Simulation summary

NiAg3 (P63/mmc) | HSEsol | calculated band gap 0.00 eV
K2Sn4SeS7 (P1) | revPBE0 | calculated band gap 3.31 eV
FeSe2I (C2/m) | DFT (PBEsol) | calculated band gap 0.00 eV
CoNiGa2 (P4/mmm), P4/mmm-type order, 33% pairs of dissimilar atoms | hybrid DFT (HSE06) | calculated band gap 0.00 eV